rev-vdW-DF2 run on SiH(CH3)3(ads) → SiH(CH3)2(ads) + CH3(ads) on Ru(0001) at an acac precoverage of 2.5 nm⁻², 1.59 nm² cell, acac: acetylacetonate (remark: this method missed its lab check on clean surfaces' barriers; the saddle has no imaginary mode on a rigid slab; DFT didn't follow the whole path; an earlier saddle may be higher) finished: activation barrier from the adsorbed reactant = 0.73 eV
optB88-vdW//rev-vdW-DF2 run on decomposition of chemisorbed or physisorbed CH2C(CH)CH2 to surface-bound CH2C(CH)CH and H on Al/Ru-terminated RuAl(110) (remark: the same calculation in rev-vdW-DF2 missed its lab check) finished: activation barrier from the adsorbed reactant = 0.67 eV
RPBE//rev-vdW-DF2 run on TiSi2(111) surface reaction Si3H8* → SiH3SiHSiH3* + H* (C54 structure, Si-terminated slab, 15.4 at./nm² of preadsorbed F), 1.36 nm² cell (remark: the surface itself rearranges; the layer rearranges into a lower form than its reference; an adsorbed state may be short-lived; it may split as it lands; the layer has a lower arrangement that the search missed; counts from the reactant's rearranged layer; the top may be too high, as its layer is in a higher form than the reactant's; may include a further rebuilding of the surface; the reactant is unbound in this method, so this means little) finished: activation barrier from the adsorbed reactant = 2.90 eV
r2SCAN+rVV10//rev-vdW-DF2 run on the reaction Si(CH3)2(CHCH2)* → Si(CH3)2* + CH2CH* on Al/Cu-terminated θ-CuAl2(101) (remark: the same calculation in rev-vdW-DF2 missed its lab check) finished: activation barrier from the adsorbed reactant = 0.30 eV
RPBE//rev-vdW-DF2 run on reaction Ir(EtCp)(chd)* → Ir(EtCp)* + chd* on Ir(211) precovered with 1.6 (EtCp) per nm², 1.82 nm² cell, chd: 1,3-cyclohexadiene (remark: an adsorbate's ring lies on the surface, and has nearly left its metal; the reactant is unbound in this method, so this means little) finished: activation barrier from the adsorbed reactant = 0.35 eV
optB88-vdW//rev-vdW-DF2 run on NiCl2* dissociation to NiCl* and Cl* on the Ni/Si-terminated NiSi(111) surface at a preadsorbed N(CH3)2 coverage of 3.5 nm⁻², 1.16 nm² cell (remark: the same calculation in rev-vdW-DF2 missed its lab check on clean surfaces' barriers; the layer rearranges into a higher form than its reference, and a lower one may exist; it may split as it lands) finished: activation barrier from the adsorbed reactant = 0.44 eV
r2SCAN+rVV10//rev-vdW-DF2 run on ZnF2* → ZnF* + F* on Pt(111) (remark: the same calculation in rev-vdW-DF2 missed its lab check) finished: activation barrier from the adsorbed reactant = 0.34 eV, energy of the transition state relative to the gas-phase reactant = -1.15 eV
RPBE//rev-vdW-DF2 run on splitting of surface-bound CH3CH2I into surface-bound C2H5 and I on the rhodium (111) surface already carrying 1.9 ethylcyclopentadienyl ligands per square nanometer, 1.57 nm² cell finished: activation barrier from the adsorbed reactant = 0.38 eV, reverse activation barrier from the separately adsorbed products = 1.60 eV
r2SCAN+rVV10//rev-vdW-DF2 run on the reaction HfH(Cp)* → Hf(Cp)* + H* on Hf/N-terminated HfN(100) (remark: the same calculation in rev-vdW-DF2 missed its lab check) finished: activation barrier from the adsorbed reactant = 1.19 eV
rev-vdW-DF2 run on the reaction AlH(CH3)2* → Al(CH3)2* + H* on Al-terminated NiAl(100) (remark: this method missed its lab check) finished: activation barrier from the adsorbed reactant = 0.43 eV, energy of the transition state relative to the gas-phase reactant = -1.75 eV
optB88-vdW//rev-vdW-DF2 run on breakdown of CH3CCHCCH2 already adsorbed on Co/Si-terminated CoSi2(110) into CH2CCHC* and CH3* (remark: the same calculation in rev-vdW-DF2 missed its lab check) finished: activation barrier from the adsorbed reactant = 1.71 eV
optB88-vdW//rev-vdW-DF2 run on HCOOH* → HCO* + OH* on Mo(321) precovered with 7.2 Cl atoms/nm², 1.11 nm² cell (remark: the same calculation in rev-vdW-DF2 missed its lab check on clean surfaces' barriers; the layer rearranges into a higher form than its reference, and a lower one may exist) finished: activation barrier from the adsorbed reactant = 0.42 eV
optB88-vdW//rev-vdW-DF2 run on elementary step CH3NC(CH3)NCH2* + * → CH3CNCH3* + CH2N* on Al-terminated Ni2Al3(10-11) (remark: the same calculation in rev-vdW-DF2 missed its lab check; a much lower path may exist) finished: activation barrier from the adsorbed reactant = 1.29 eV, energy of the transition state relative to the gas-phase reactant = -2.88 eV
optB88-vdW//rev-vdW-DF2 run on SiH3Cl(ads) → SiH3(ads) + Cl(ads) on iPr-amd-precovered (1.3 nm⁻²) Co/Si-terminated CoSi(100), 1.56 nm² cell, iPr-amd: N,N'-diisopropylacetamidinate (remark: the same calculation in rev-vdW-DF2 missed its lab check on clean surfaces' barriers; it may split as it lands; the barrier may be too high, as the path starts above the reactants' lowest state) finished: activation barrier from the adsorbed reactant = 0.63 eV
rev-vdW-DF2 run on reaction MoH2Cp2* → MoH2(cyclo[CCHCHCHCH])(Cp)* + H* on Si-terminated tetragonal MoSi2(112) precovered with 7.3 H per nm², 1.65 nm² cell (remark: this method missed its lab check on clean surfaces' barriers; the surface itself rearranges) finished: activation barrier from the adsorbed reactant = 1.10 eV
rev-vdW-DF2 run on loss of a C atom from CNH2* to the Si-terminated Mo5Si3(110) surface, leaving NH2* + C* (remark: this method missed its lab check) finished: activation barrier from the adsorbed reactant = 1.83 eV
RPBE//rev-vdW-DF2 run on reaction C2* → 2 C* on Al/Cu-terminated η2-CuAl(001) (axes b < c < a) (remark: the surface itself rearranges) finished: activation barrier from the adsorbed reactant = 2.62 eV
rev-vdW-DF2 run on reaction SiH3CH3* → CH3* + SiH3* on Si-terminated MnP-type RhSi(011) (axes b < a < c) precovered with 10.1 F per nm², 1.58 nm² cell (remark: this method missed its lab check on clean surfaces' barriers; the surface itself rearranges; the layer rearranges into a lower form than its reference; the layer has a lower arrangement that the search missed; the saddle has no imaginary mode on a rigid slab; counts from the reactant's rearranged layer; the top may be too high, as its layer is in a higher form than the reactant's; may include a further rebuilding of the surface) finished: activation barrier from the adsorbed reactant = 1.73 eV
optB88-vdW//rev-vdW-DF2 run on surface reaction SiH3CH3* → SiH2CH3* + H* on silicon-terminated NiSi2(111) precovered with 7.8 CO/nm², 1.15 nm² cell (remark: the same calculation in rev-vdW-DF2 missed its lab check on clean surfaces' barriers; an adsorbed state may be short-lived; the layer has a lower arrangement that the search missed; the surface itself rearranges; the layer is metastable) finished: activation barrier from the adsorbed reactant = 0.55 eV
rev-vdW-DF2 run on the reaction Ni(tmeda)(C2H5)Cl* → Ni(tmeda)(C2H4)Cl* + H* on Ni(111), tmeda: tetramethylethylenediamine (remark: this method missed its lab check) finished: activation barrier from the adsorbed reactant = 0.57 eV
optB88-vdW//rev-vdW-DF2 run on reaction SiH4* → SiH3* + H* on Si-terminated IrSi(011) (axes b < a < c) precovered with 7.6 Si per nm², 1.57 nm² cell (remark: the same calculation in rev-vdW-DF2 missed its lab check on clean surfaces' barriers) finished: activation barrier from the adsorbed reactant = 0.29 eV, reverse activation barrier from the separately adsorbed products = 1.19 eV, energy of the transition state relative to the gas-phase reactant = -0.06 eV
rev-vdW-DF2 run on reaction Al(N(CH3)2)2(Cp)* → Al(N(CH3)2)2* + (Cp)* on Al-terminated D023-ZrAl3(110) (remark: this method missed its lab check) finished: activation barrier from the adsorbed reactant = 0.51 eV, energy of the transition state relative to the gas-phase reactant = -2.56 eV
r2SCAN+rVV10//rev-vdW-DF2 run on reaction Ta(NH3)Cp(CO)3* → Ta(NH3)Cp(CO)2* + CO* on N-terminated ε-TaN(10-11) (remark: the same calculation in rev-vdW-DF2 missed its lab check; the barrier may be too low, as DFT didn't follow the whole path) finished: activation barrier from the adsorbed reactant = 0.52 eV